Simulation summary

Crystal  Space group  System  Method  Remark  Result
gaseous CoFCl2  -  name: dichlorofluorocobalt  r²SCAN-D4//ωB97X-D3(BJ)  not checked against measurements  vertical ionization energy 11.09 eV; adiabatic IE with rearrangement upon ionization 11.64 eV; vertical EA 3.33 eV; adiabatic electron affinity 3.59 eV
monoclinic-phase (001) HfO2 on top of a-SiO2  -  Hf atom (bonded to 7 O at 2.04 to 2.25 Å; 6.2 Å into the monoclinic HfO2 from the interface) in a stack  PBEsol ΔSCF on HSE06 geometries  atoms' shifts narrowly missed their lab check; one small model of the interface; the frozen core made Hf's shifts 21% too large in test molecules  Hf 4f BE shift vs. the mean BE inside m-HfO2 0.06 eV; initial-state part of the Hf 4f shift (relative to the mean line inside the monoclinic HfO2) 0.07 eV; final-state (screening) part of the Hf 4f shift (relative to the mean line inside the monoclinic HfO2) -0.01 eV
Pd on W(100) in pseudomorphic registry  -  3 monolayers  r²SCAN+rVV10  the slab's magnetism may be an artefact  work function 4.74 eV; shortest interfacial bond length to substrate W 2.64 Å; QTAIM (Bader) charge per atom of the first layer -0.43 e; absolute Hirshfeld spin moment per atom of the top layer 0.00 μ_B; top-layer d-band center, ε_d − E_F -1.56 eV
interstitial H in amorphous In-Zn oxide (In:Zn = 1:5)  -  -  HISS  a learned potential made the glass; the activation energy is too high, to judge by measurements  sample-to-sample standard deviation of the long-range migration barrier out of the deepest site, charge state +1 0.14 eV
bare Ge(100), with buckled dimers (p(2×2))  -  surface Ge atom (bonded to 3 Ge, and to Mo of the adsorbate; 0.5 Å below the adsorbate-free surface's top heavy atom; one of 2 alike) beside reacted Mo(CO)6 (split into C5MoO5 (on Ge) and CO (on Ge)), coverage 0.78 per nm²  r²SCAN on r²SCAN+rVV10 geometries  other products may be lower  ground-state QTAIM charge of Ge -0.05 e; Bader charge of Ge with the core hole (hole charge included) -0.36 e; initial-state Ge 3d5/2 CLS range over like atoms (max − min) 0.14 eV
ZB gallium arsenide  -  point defect Mg_i, charge +2, no free-carrier scattering, 1e20 defects/cm³  PBEsol (partly with r²SCAN force constants) + T-matrix and Boltzmann transport  the same calculation in r2SCAN missed its lab check on dopants that give free carriers; the defect's scattering is probably a little low  κ_L at 200 K 38.7 W m-1 K-1; κ_L at 400 K 19.9 W m-1 K-1; κ_L at 600 K 13.3 W m-1 K-1
amorphous SiO2 surface model (OH coverage = 4.1 nm⁻²)  -  band of the antisymmetric Mo-O stretch of O bonded to Mo and Si (mixed with the Si-O stretch of OH bonded to Si; one mode per cell) at the reacting site after the step O-H* + O-MoCl4* → (O)2MoCl3* + HCl (earlier: MoCl5 binds at O-H and loses Cl as HCl), 1.5 nm² cell  r²SCAN+rVV10  not checked against measurements; one small patch, and a learned potential made the glass; the product may have lower forms  out-of-plane IR intensity per cell 1.1 km/mol
4-atom copper cluster on the (110) surface of silicon, each top Si atom capped by one H  -  lowest form found, unreacted with the surface  PBEsol  the same calculation in r2SCAN+rVV10 missed its lab check; rests on an intact structure that is metastable against reacting with the surface  binding energy per atom relative to isolated adatoms (positive = bound) 0.46 eV; energy per atom above the bulk-metal reference 1.48 eV; cluster binding energy per atom with respect to atoms in vacuum (> 0 if bound) 2.59 eV; energy to split into supported clusters of 2 and 2 atoms 1.55 eV
IrSi deposition on the Si-terminated (011) face of IrSi (indexed with b < a < c) by thermal ALD with successive exposures to dicarbonyl(η5-cyclopentadienyl)iridium(I) and SiH3N(CH3)2  -  doses: 10 Pa for 2 s then 100 Pa for 10 s, with 5 s purges  a mean-field microkinetic model on r²SCAN+rVV10//rev-vdW-DF2 (worse than guessing on published processes)  this model missed its lab check; growth from the precursor alone may be false; the precursor already loosens a ligand as it lands; the model has no sink for the precursor's carbon, so any that stays limits growth; no growth of IrSi, with solid SiC favoured; that may be false, as this functional puts deposition too far uphill; not yet steady  net growth per cycle of iridium at a deposition temperature of 100 °C 0.00 atoms/nm²; net growth per cycle of silicon at a deposition temperature of 100 °C 0.00 atoms/nm²
4L-WSe2 in the AbA-BcB-CbC-BcB configuration  -  sites lettered from the bottom, anions in capitals  r²SCAN+rVV10  -  lattice constant a (taken from the isolated layer and kept fixed) 3.303 Å
TiO2 (α-PbO2 prototype, 8 f.u.) with 4 Ga-for-Ti and 4 Sb-for-Ti substitutions  -  lowest arrangement found, stress-free  r²SCAN+rVV10  this method missed its lab check; these methods wrongly put other TiO2 phases below rutile; the α-PbO2-type cell's phonons weren't tested  energy relative to rutile 39.5 meV per formula unit
gaseous Mo(NtBu)2(OH)2  -  -  PBE0-D3(BJ)  -  d_Mo-N (central atom-ligand bond) 1.726 Å; d_Mo-O (central atom-ligand bond) 1.909 Å; IAO atomic charge at the Mo centre 1.56 e; atoms-in-molecules (AIM) charge of the central Mo atom 2.44 e
N(CH3)2* → CH3NCH2* + H* on Si-terminated C54-TiSi2(111) (8.8 preadsorbed Si/nm²)  -  1.36 nm² cell  RPBE//rev-vdW-DF2  -  activation energy from the adsorbed reactant 1.58 eV; reverse activation barrier from the separately adsorbed products 0.84 eV; ΔE_a,app (covered − clean), with gas-phase reference states 0.15 eV
gas-phase reaction Sb(OMe)3 + H2O → Sb(OH)(OMe)2 + MeOH  -  -  r²SCAN-D4//PBE0-D3(BJ)  not checked against measurements  enthalpy change of the reaction at 298 K -2.1 kJ mol⁻¹
amorphous HfO2 with 6.7 OH per nm²  -  reaction C6H5S* + H* → PhSH at a full inhibitor layer of benzenethiol (bound by PhSH + OH* → C6H5S* + H2O; 4.2 per nm²), 1.19 nm² cell  transition-state theory on r²SCAN+rVV10  this method missed its lab check on layers' densities and losses; one patch of a glass that a learned potential made; the loss may only thin the layer  log10 of net reaction events per site per second at 150 °C, disregarding competing reactions 2.9; log10 of net reaction events per site per second at 250 °C, disregarding competing reactions 5.8; log10 of net reaction events per site per second at 350 °C, disregarding competing reactions 7.8; log10 of net reaction events per site per second at 450 °C, disregarding competing reactions 9.1
amorphous InGaZnO4 of low density (5.24 g/cm³)  -  O atom (bonded to 1 In, 1 Ga and 2 Zn; to 1 In, 1 Ga and 1 Zn without the defect; 3.05 Å from the defect) at an O vacancy (charge 0; the missing O was bonded to 1 In and 2 Zn; nearest metals Zn at 1.6 Å, In at 1.8 Å, Zn at 2.1 Å, Zn at 3.8 Å and In at 4.0 Å)  LAK on r²SCAN geometries  such values missed their lab check; a learned potential made the glass  nuclear quadrupole coupling constant C_Q of ¹⁷O -3.75 MHz
loss of one I atom from adsorbed MoO2I to the Mo(110) surface, leaving MoO2* and I*  -  -  optB88-vdW//rev-vdW-DF2  this method puts whole depositions too far uphill; a bond is so stretched that an adsorbate may be little more than its pieces  Δ_rE for separately adsorbed species -0.18 eV
adsorbate-free Ru (0001) facet  -  C atom (in C4H11OSi; bonded to 2 H, O and C) of reacted SiMe3(OEt) (split into C4H11OSi (on Ru) and CH3 (on Ru)), coverage 0.99 per nm²  PBEsol ΔSCF on r²SCAN+rVV10 geometries  its lab check passed, but had no case like this; other products may be lower  carbon 1s electron binding energy below the Fermi level after calibration against a single experimental peak 285.64 eV
RhAl  Pm-3m  free-standing 0.63 nm thick (110) film, 3 atomic layers, with 8 N atoms/nm² adsorbed in an ordered layer on the top face, 300 K, current along [001]  RPBE on rescaled r²SCAN geometries  not checked against measurements; functionals differ widely on its moments  ballistic conductance per unit width for a Fermi level shift of -0.2 eV 7.38 G₀/nm; ballistic conductance per unit width for a Fermi level shift of -0.1 eV 6.77 G₀/nm; ballistic conductance per unit width for a Fermi level shift of +0.1 eV 6.72 G₀/nm; ballistic conductance per unit width for a Fermi level shift of +0.2 eV 5.64 G₀/nm
amorphous indium gallium zinc oxide with an atomic ratio of In:Ga:Zn = 2:1:1  -  O atom (bonded to 2 In and 1 Ga at 1.91 to 2.09 Å), defect-free, quenched sample 1  LAK on r²SCAN geometries  such values missed their lab check; a learned potential made the glass  nuclear quadrupole coupling constant C_Q of ¹⁷O 4.18 MHz
gaseous MoCl3(NH2)⁻  -  quartet, anion of: amidotrichloromolybdenum  B2GP-PLYP-D3(BJ)//ωB97X-D3(BJ)  the doublet is spin-contaminated, so the true gap may differ much  electronic energy of the doublet relative to the quartet 0.59 eV
the gas-phase reaction CrO2Me2 → CrO2Me + Me  -  -  PBE0-D3(BJ)  -  bond dissociation energy at 298 K (as an enthalpy) 219.3 kJ mol⁻¹; ΔrS(298 K, 1 bar) 169 J/(mol K)
gaseous IrF5  -  -  PBE0-D3(BJ)//ωB97X-D3(BJ)  a ground state's spin is unsure; strong spin-orbit coupling is left out  energy of the quintet relative to the triplet 15.9 kJ/mol
atomic O adsorbed on 4H-SiC(0001), with one H on each top Si atom  -  coverage 1.02 per nm²  ωB97M-V//r²SCAN+rVV10  not checked against measurements; at best metastable, as a reacted form is lower in r2SCAN+rVV10; a bond of the surface opens  binding energy to the surface (negative if bound) -3.28 eV; adsorption energy referenced to half a gas-phase O2 molecule -0.60 eV
perovskite SrTiO3 with 1 In substituting for Ti and 1 H interstitial per 8 formula units  -  lowest arrangement found, stress-free, space group P1, pseudocubic axes a ≤ b ≤ c  PBEsol on r²SCAN+rVV10 geometries  not checked against measurements  mean Z*_aa(In) 4.10 e; average Born dynamical charge of In along b 3.97 e; mean cc component of the Born effective charge tensor of In 4.14 e; mean Z*_aa(O) -2.99 e; average Born dynamical charge of O along b -2.83 e; mean cc component of the Born effective charge tensor of O -2.79 e
B33 NiHf  #63  axes a < c < b  r²SCAN + Boltzmann transport with electron-phonon scattering  this method missed its lab check on Hall coefficients for a constant mean free path; the phonons aren't converged  ordinary Hall effect (OHE) coefficient in a weak a-axis magnetic field at 295 K (negative for electrons) -6.39 ×10⁻¹⁰ m³/C; initial slope dρ_H/dB of the ordinary Hall resistivity for B ∥ b at 295 K (negative if electron-like) -2.73 ×10⁻¹⁰ m³/C; low-field ordinary Hall coefficient R_H at 295 K for B ∥ c -3.48 ×10⁻¹⁰ m³/C; 295 K ordinary Hall coeff. (low field, avg. over directions, − for electrons, + for holes) -4.20 ×10⁻¹⁰ m³/C; lattice-scattering-limited Hall mobility at 295 K based on averages over directions 16 cm2/V·s
gas-phase dissociation SeMeCl → SeMe + Cl  -  -  r²SCAN-D4//ωB97X-D3(BJ)  not checked against measurements  bond cleavage energy at 0 K 2.64 eV
fragmentation pathway [SnH3(SH)]⁺ → SnH2(SH) + [H]⁺ (gas phase)  -  -  ωB97M-V//ωB97X-D3(BJ)  not checked against measurements  dissociation energy at 0 K 7.30 eV
the aqueous equilibrium [Co(H2O)6]²⁺ + C2H2N3⁻ ⇌ [Co(C2H2N3)(H2O)5]⁺ + H2O  -  ligand, in any protonation state: 1,2,4-triazole  r²SCAN-D4/SMD//B3LYP-D4 with 12 explicit outer waters  the same calculation in ωB97M-V/SMD missed its lab check; the method's mean absolute error on like measurements is 1.9 log units  log K for binding at 25 °C 6.8
gas-phase reaction CH3CH2OH + cyclo[OSiH2OSiH2OSiH2OSiH2] → CH3CH2OSiH2OSiH2OSiH2OSiH2OH  -  second reactant: a molecular model of a siloxane ring of four Si; surface modeled: silica  r²SCAN-D4//ωB97X-D3(BJ)  not checked against measurements  298 K activation enthalpy for the singlet channel measured from the separated-reactant asymptote 78.2 kJ mol⁻¹
zinc-blende InP  F-43m  Ir on In's site  HSE06  -  0–0 transition energy for hole capture starting from charge state 0 0.71 eV; structural relaxation energy after a defect of charge 0 captures a hole 0.26 eV; average phonon energy for hole capture in charge state 0 25 meV; Huang–Rhys factor (lower bound) for hole capture in the 0 charge state 10.4; classical hole capture barrier (q = 0) 0.20 eV; peak emission energy E_em for hole capture at charge 0 (if radiative) 0.46 eV
amorphous indium-zinc oxide (1:1 In:Zn)  -  Zn atom (neighbours O at 1.94, 1.97 and 2.11 Å; H at 1.77 and 1.79 Å; nearest metal In at 2.87 Å; 1.77 Å from the defect) at an O vacancy holding two H (charge 0; as two H on metals; the missing O was bonded to 3 In and 1 Zn; nearest metals Zn at 1.9 Å, In at 2.1 Å, In at 2.2 Å, In at 2.7 Å and Zn at 3.2 Å)  r2SCAN  not checked against measurements; a learned potential made the glass; with the core hole its sign may differ  initial-state Zn 1s core-level binding energy shift relative to the Zn average in the defect-free film 0.58 eV; Zn 1s binding energy shift in the initial-state approximation, relative to the same atom without the defect 0.64 eV